DFT results

We ran PET-OMAD-S (machine-learned potential) on Ti2TaAl3 [Cmmm] and found that its lowest optical phonon at the zone centre (negative if imaginary) is 182.1 cm⁻¹.

We ran r2SCAN on Sr2Cu2Zn [Immm] and found that its volume is 25 Å³ per atom.

We ran HSE06 on VRuIrPt [Pmmm] (remark: doubtful: it includes the strain energy of another functional's geometry) and found that its formation energy is -0.5 eV per atom.

When LiSr2AgAs2 [P-6m2] (constrained to the LiSr2AgP2 lattice) is calculated with r2SCAN+D4, the calculated smallest direct gap is 0.945 eV.

When Mg4Zn4S5Se3 [P3m1] is calculated with PBEsol, the elastic constant C13 is 40.26 GPa, the elastic constant C33 is 109.2 GPa, the elastic constant C44 is 15.65 GPa, the Poisson's ratio (Hill average) is 0.345, the longitudinal speed of sound in a polycrystal is 5.018 km/s and the transverse speed of sound in a polycrystal is 2.439 km/s.

We ran PBEsol on NaSnS2 [R-3m] and found that its formation energy is -0.7 eV per atom.

We ran BEEF-vdW on SrPtGe3 [I4mm] and found that its lowest optical phonon at the zone centre (negative if imaginary) is 80.68 cm⁻¹.

We ran PBEsol on LaNiSi2 [R-3m] (constrained to the SrNiSi2 lattice) (remark: without LO-TO splitting) and found that its highest zone-center phonon is 319 cm⁻¹.

When In3GaN4 [I-42m] is calculated with PET-OMat-S (machine-learned potential), the formation energy is -0.1 eV per atom.

We ran HSE06 on TiPd2 [I4/mmm] and found that its calculated band gap is 0.0 eV.

We ran PET-OMAD-S (machine-learned potential) on HfNbTi2N4 [I4/mmm] and found that its formation energy is -1.7 eV per atom.

When NiCd3O4 [Pmmm] is calculated with MS-PBEl (remark: doubtful: it includes the strain energy of another functional's geometry), the formation energy is -0.8 eV per atom.

When NiGe2 [Pnnm] is calculated with HSE06, the volume is 15 Å³ per atom.

When ordered In0.25Al0.75As0.25Sb0.75 [Cm] (P = 3 GPa) is calculated with HSE06, the calculated band gap is 1.1 eV.

When CaTiN2 [P4/nmm] (constrained to the CaHfN2 lattice) is calculated with r2SCAN (remark: doubtful: two programs disagree under PBEsol), the mean electronic relative permittivity is 7.273 and the long-wavelength refractive index (mean over directions) is 2.697.

When CaMg3Sc2Ag6 [I4mm] is calculated with PET-OMAD-S (machine-learned potential), the bulk modulus is 63 GPa.

We ran r2SCAN on Tl2PdCl3Br [Amm2] (+1.6% strain along the [001] axis, no transverse cell relaxation) and found that its lowest optical phonon at the zone centre (negative if imaginary) is 30.60 cm⁻¹, its mean electronic relative permittivity is 3.745 and its long-wavelength refractive index (mean over directions) is 1.935.

When Zr3SeS5 [R3] ((0001) in-plane biaxial strain of +1%) is calculated with PET-OMAD-S+D3(BJ) (machine-learned potential), the volume is 21 Å³ per atom.

When Sr2Zn4AlInSi2 [C2] is calculated with PET-MAD-S 1.6 (machine-learned potential), the formation energy is -0.4 eV per atom.

When ScZrIn [P63/mmc] is calculated with PET-OMat-S (machine-learned potential), the volume is 23 Å³ per atom.

When delafossite PtCoO2 ((0001) in-plane biaxial strain of +1.2%) is calculated with r2SCAN, the energy relative to the unstrained cell is 4.360 meV/atom and the mean in-plane stress, positive in tension is 5.546 GPa.

We ran PBEsol on Sc8Si3C3 [C2] and found that its formation energy is -0.5 eV per atom.

When thortveitite-type Sc2Si2O7 is calculated with PBEsol, the mean distance from Sc to its 6 nearest neighbours is 2.117 Å.

When ordered Ga0.875Al0.125N [P3m1] is calculated with GFN1-xTB (tight binding), the volume is 13 Å³ per atom.

When TaRhPt [Imm2] is calculated with HSE06 (remark: doubtful: it relaxed to a cell whose proportions differ from the given one's by over 8%), the volume is 15 Å³ per atom.

When Ca5NbO6 [C2/m] is calculated with AM05 (remark: doubtful: a missing or small moment may come from starting with too little spin, or none), the density of states within about 0.4 eV of the Fermi level is 0.478 states/eV per atom.

We ran CHGNet 0.3.0 (machine-learned potential) on CrTiSi3C5 [P3m1] (+1% biaxial (0001) strain at constant perpendicular cell length) (remark: without LO-TO splitting) and found that its highest zone-center phonon is 781 cm⁻¹.

We ran evGW@r2SCAN on ordered Sn0.5Ge0.25Si0.25 [P-4m2] ((001) in-plane biaxial strain of -1.5%) (remark: doubtful) and found that its calculated band gap is 0.5 eV.

We ran HSE06 on ordered Sn0.25Si0.25Ge0.5 [Pm] (uniaxial strain ∥ [010]: -1%) and found that its volume is 25 Å³ per atom.

We ran evGW0@PBEsol on BaVAsO6 [P312] and found that its calculated band gap is 3.8 eV.

We ran r2SCAN on TaNb3VN5 [P3m1] and found that its formation energy is -1.3 eV per atom.

When TaTiNbAu [P4mm] is calculated with PET-OMat-S (machine-learned potential), the formation energy is -0.2 eV per atom.